With r2SCAN+U, we obtain for Lu2Cu2O5 (No. 33) a net magnetic moment of 0.00 μB per atom.
Calculations on Bi2PN (P1) with r2SCAN+rVV10 yield a net magnetic moment of 0.00 μB per atom.
Calculations on Zn2Ga3MoO8 (No. 17) with r2SCAN yield a net magnetic moment of 0.00 μB per atom.
Calculations on Ba2LaAg2 (No. 51) with r2SCAN (remark: the magnetic order is undecided) yield a net magnetic moment of 0.01 μB per atom.
With r2SCAN, we obtain for Mn2NiGa (Fm-3m) a net magnetic moment of 2.07 μB per atom.
With r2SCAN+U, we obtain for Sr3VO5 (No. 125) a net magnetic moment of 0.00 μB per atom.
Calculations on Cd2Zn5FeSnS9 (No. 8) with r2SCAN yield a net magnetic moment of 0.00 μB per atom.
With r2SCAN+U, we obtain for AgCuNi2Fe2O4(BO3)2 (No. 55) a net magnetic moment of 0.33 μB per atom.
With r2SCAN, we obtain for Mo7Si3 (No. 139) a net magnetic moment of 0.00 μB per atom.
Calculations on SrV4O9 (No. 85) with r2SCAN+U (remark: the magnetic order is undecided) yield a net magnetic moment of 0.00 μB per atom.
Calculations on CoRh (No. 194) with r2SCAN yield a net magnetic moment of 1.39 μB per atom.
With r2SCAN, we obtain for NiSi9 (No. 194) a net magnetic moment of 0.00 μB per atom.